First-principles data

hybrid DFT (HSE06) predicts that neutral H at an interstitial site in triclinic As<sub>3</sub>BGa<sub>3</sub>N [P1] (32-atom simulation cell) has a density of states within about 0.4 eV of the Fermi level of 0.093 states/eV per atom.
DFT (LDA) predicts that a neutral Cs-on-Rb antisite in CsRbPtC2 [P3m1] (30-atom cell, from the pure elements) (remark: doubtful: it includes the strain energy of another functional's geometry) has a defect formation energy of -0.20 eV.
hybrid DFT (HSE06) predicts that monoclinic Li<sub>8</sub>O<sub>16</sub>Se<sub>3</sub>Te [P2] has a theoretical widest gap near the Fermi level of 4.278 eV and a theoretical gap between filled and empty levels of 4.278 eV.
HSE12s gives neutral antisite Au on the Rh sublattice in hexagonal AuO<sub>2</sub>Rh [P6<sub>3</sub>/mmc] (32-atom simulation cell) a theoretical widest gap near the Fermi level of 0.937 eV, a theoretical gap between filled and empty levels of 0.937 eV, a net spin moment of the cell of 2 μB and a largest spin moment on one atom of 0.951 μB.
hybrid DFT (HSE06) gives tetragonal CaGeIr<sub>2</sub>Si [P4/nmm] a density of states within about 0.2 eV of the Fermi level of 0.370 states/eV per atom.
mTASK predicts that the (100) surface of CoNi2Cu [I4/mmm] (7.0 Å film) has a work function of 4.18 eV.
DFT (LDA) predicts that a Pd dopant on an Al site in B3 aluminum phosphide (1/27 substitution) (remark: doubtful) has a net spin moment of the cell of 0.155 μB and a largest spin moment on one atom of 0.042 μB.
TM predicts that the (001) facet of monoclinic thallium carbonate (Tl<sub>2</sub>CO<sub>3</sub>) [C2/m] (6.4 Å thick film) (remark: doubtful: it includes the strain energy of another functional's geometry) has a surface energy of 0.16 J/m².
DFT (r2SCAN) gives orthorhombic Fe<sub>3</sub>Pt<sub>3</sub>V<sub>2</sub> [Pmmm] (remark: doubtful) a density of states within about 0.4 eV of the Fermi level of 0.599 states/eV per atom, a spin polarisation near the Fermi level of -75.61 % and a largest spin moment on one atom of 3.048 μB.
r2SCAN+rVV10 predicts that the (0001) surface of NbNi3 [P63/mmc] (4.3 Å film) has a theoretical band gap of 0.00 eV.
r2SCAN+rVV10 predicts that a 2D form of monoclinic ordered GaTe<sub>0.5</sub>Se<sub>0.5</sub> [C2/m] (1L) has a mean electron mass of 0.21 electron masses.
rVV10 predicts that the (100) facet of orthorhombic SSeTeZn<sub>3</sub> [Imm2] (8.1 Å thick film) has an ionization potential of 5.35 eV.